{"compound": "zirconium titanate", "space_group": "P2/c", "system": "(001) facet, 10.2 Å thick film", "method": "WC", "remark": "doubtful: it includes the strain energy of another functional's geometry", "surface energy [J/m2]": 1.2}
{"compound": "gadolinium oxide", "space_group": "R-3c", "system": "(0001) facet, 7.5 Å thick film", "method": "PET-OMat-S (machine-learned potential)", "surface energy [J/m2]": 1.1}
{"compound": "cubic sodium thioantimonate", "system": "(001) facet, 7.1 Å thick film", "method": "r2SCAN", "surface energy [J/m2]": 0.3}
{"compound": "WMoSi4", "space_group": "Cmmm", "system": "(100) facet, 4.5 Å thick film", "method": "PBEsol", "surface energy [J/m2]": 2.5}
{"compound": "ZrGeO4", "space_group": "I41/a", "system": "(001) surface, 10.5 Å film", "method": "PBE", "remark": "doubtful: it includes the strain energy of another functional's geometry", "surface energy [J/m2]": 0.8}
{"compound": "Sn2Si3CGe4", "space_group": "Imm2", "system": "(010) facet, 6.0 Å thick film", "method": "r2SCAN", "remark": "doubtful: it includes the strain energy of another functional's geometry", "surface energy [J/m2]": 1.1}
{"compound": "MoGeSi", "space_group": "I4mm", "system": "(100) facet, 6.6 Å thick film", "method": "PET-OMat-S (machine-learned potential)", "surface energy [J/m2]": 2.1}
{"compound": "WTa", "space_group": "Cmmm", "system": "(010) facet, 11.6 Å thick film", "method": "PBE", "surface energy [J/m2]": 2.7}
{"compound": "w-BN", "space_group": "P63mc", "system": "(11-20) surface, 5.1 Å film", "method": "revPBE", "remark": "doubtful: it includes the strain energy of another functional's geometry", "surface energy [J/m2]": 1.9}
{"compound": "MgCdTe2", "space_group": "P3m1", "system": "(11-20) surface, 4.6 Å film", "method": "LDA", "remark": "doubtful: it includes the strain energy of another functional's geometry", "surface energy [J/m2]": 0.4}
{"compound": "HfTiO4", "space_group": "Pmn21", "system": "(100) surface, 5.9 Å film", "method": "PBEsol", "remark": "doubtful: it includes the strain energy of another functional's geometry", "surface energy [J/m2]": 0.4}
{"compound": "Sn8CdAu", "space_group": "C222", "system": "(010) facet, 17.7 Å thick film", "method": "PBEsol", "surface energy [J/m2]": 0.5}
{"compound": "IrRu", "space_group": "P-6m2", "system": "(11-20) facet, 4.1 Å thick film", "method": "PBEsol", "surface energy [J/m2]": 3.5}
{"compound": "AgAl6", "space_group": "R-3", "system": "(11-20) surface, 3.8 Å film", "method": "EAM (force field)", "surface energy [J/m2]": 1.3}
{"compound": "NbTaO5", "space_group": "Pmn21", "system": "(100) facet, 3.9 Å thick film", "method": "PBE", "surface energy [J/m2]": 0.5}
{"compound": "wolframite-type scandium tantalate", "system": "(010) facet, 5.7 Å thick film", "method": "r2SCAN+D3(BJ)", "surface energy [J/m2]": 1.2}
{"compound": "Os2ThSi2", "space_group": "I4/mmm", "system": "(100) facet, 4.2 Å thick film", "method": "PBEsol", "surface energy [J/m2]": 2.5}
{"compound": "VAlC2", "space_group": "P63mc", "system": "(10-10) facet, 14.2 Å thick film", "method": "PBEsol", "surface energy [J/m2]": 1.9}
{"compound": "rhombohedral germanium telluride", "system": "(11-20) facet, 4.2 Å thick film", "method": "PBE", "surface energy [J/m2]": 0.2}
{"compound": "SnTi3", "space_group": "Pm-3m", "system": "(111) facet, 9.6 Å thick film", "method": "revPBE", "remark": "doubtful: it includes the strain energy of another functional's geometry", "surface energy [J/m2]": 1.4}
{"compound": "CoTiSi", "space_group": "Pnma", "system": "(100) facet, 9.2 Å thick film", "method": "MACE-MPA-0 (machine-learned potential)", "surface energy [J/m2]": 2.8}
{"compound": "MoGe2", "space_group": "Pnma", "system": "(001) surface, 4.3 Å film", "method": "PET-MAD-S 1.6 (machine-learned potential)", "surface energy [J/m2]": 2.3}
{"compound": "cadmium stannate", "space_group": "Pbam", "system": "(010) facet, 10.1 Å thick film", "method": "MACE-MPA-0 (machine-learned potential)", "surface energy [J/m2]": 0.8}
{"compound": "In3NPAs", "space_group": "P3m1", "system": "(11-20) facet, 4.0 Å thick film", "method": "PBE", "remark": "doubtful: it includes the strain energy of another functional's geometry", "surface energy [J/m2]": 0.3}